DFT results

Q: What does DFT (PBE) give for GeHfO₈Ti₂ (#25) (remark: doubtful: it includes the strain energy of another functional's geometry)?
A: The heat of formation is -2.65 eV atom⁻¹.

In experiments on TaO2 (tetragonal, P42/mnm), the density is 10 g/cm³ (298 K).
Q: What does PBE+D3(BJ) give for tantalum dioxide (#166)?
A: The crystal density is 9.480 g cm⁻³, the mean nearest-neighbour distance is 2.080 Å, the cell length a is 3.043 Å, the lattice constant c is 13.96 Å and the avg. NN distance at the O site (3 neighbors) is 2.080 Å.

Q: What does MACE-MPA-0 (machine-learned potential) give for N₂NbTi (#150)?
A: The B_0 is 281 GPa.

In the lab, unstrained La2O3 (P-3m1) shows a band gap of 6.0 eV (indirect, approximate).
Q: What does PBE0@PBE give for A-type lanthanum oxide (+4.5% [1-100]/[11-20] shear strain)?
A: The computed energy band gap is 6.36 eV.

Q: What does LDA+SOC give for AsIn₂Sb (#25)?
A: The V/N is 23.8 A^3/atom.

Q: What does AM05 give for AlPt₃ (#221)?
A: The N(E) within ~0.4 eV of E_F is 0.567 states/eV per atom.

Q: What does DFT (PBEsol) give for F₆LuSc (#10) (remark: doubtful)?
A: The average electron effective mass is 3.19 m_e.

Q: What does DFT (PBEsol) give for PPbS₃ (#14) (using the PbPSe₃ cell parameters)?
A: The m_h* (harmonic average over directions) is 1.928 m_e.

Task: estimate the DFT (PBEsol) result for B₂MnV (#38).
Answer: cell length a 2.922 Å, b lattice parameter 2.986 Å, lattice constant c 7.729 Å, crystal density 6.279 g cm⁻³ and mean nearest-neighbour distance 1.975 Å

Q: What does MS2 give for Hf₂Ni₂Sn (#127) (uniaxially strained by +2.25% along [100])?
A: The N(E) within ~0.2 eV of E_F is 0.434 states/eV per atom.

Q: What does DFT (LDA) give for CaO₆SnZr₂ (#123) (pressurized to 4 GPa)?
A: The computed direct gap E_g,dir is 2.682 eV.

Task: estimate the DFT (PBE) result for MoO₉W₂ (#65) (+1% (001) biaxial strain).
Answer: ΔE vs. the undeformed cell 3.777 meV/atom and average of the two in-plane principal stresses (tension taken as positive) 4.221 GPa

Q: What does optB88-vdW give for MoS₃Se₃W₂ (#8) (-1.5% (001) biaxial strain)?
A: The ΔE vs. the undeformed cell is 6.974 meV/atom and the average of the two in-plane principal stresses (tension taken as positive) is -3.808 GPa.

Task: estimate the DFT (PBEsol) result for Ge₂N₄Sn (#160).
Answer: average electron effective mass 0.15 m_e

Task: estimate the DFT (r2SCAN) result for MoN₂W (#156) (+2% (0001) biaxial strain).
Answer: strain perpendicular to the (0001) plane -1.173 %

Task: estimate the SCAN result for SrBaRhO4 (I4mm) (remark: doubtful: it includes the strain energy of another functional's geometry).
Answer: heat of formation -2.22 eV atom⁻¹

Q: What does PET-OMat-S (machine-learned potential) give for Mo6PtAl (Pm-3) (+1.6% biaxial strain in the (110) plane)?
A: The V/N is 15.8 A^3/atom.

Task: estimate the DFT (PBEsol) result for a sheet of niobium dioxide (uniaxial ε = +1.6% along the shortest lattice translation).
Answer: z_max − z_min of the atomic positions 2.336 Å

Q: What does HSE06@PBE give for HfPtSi (#216) (uniaxially strained by +3% along [001], zero transverse strain)?
A: The computed direct gap E_g,dir is 2.472 eV.

Task: estimate the DFT (PBEsol) result for Co₃Ir₄Ru (#3) (+6.75% [001]/[010] shear strain).
Answer: mean nearest-neighbour distance 2.546 Å and smallest first-neighbour distance of iridium 2.537 Å

Q: What does SCAN give for Mg₂Pt (#225)?
A: The N(E) within ~0.2 eV of E_F is 0.275 states/eV per atom and the mean Fermi speed is 9.972 10⁵ m/s.

Task: estimate the PET-OMAD-S (machine-learned potential) result for AsIn₂P (#115) (+3.6% [110]/[001] shear strain) (remark: without LO-TO splitting).
Answer: highest phonon wavenumber at q = 0 (without LO–TO splitting) 300 cm-1

Task: estimate the PBE+D3(BJ) result for copper gallium oxide (#99) (remark: doubtful).
Answer: lattice constant c 3.183 Å

Task: estimate the GLLB-SC result for a sheet of lead chloride (uniaxial ε = +1% along the shortest lattice translation).
Answer: computed direct gap E_g,dir 5.976 eV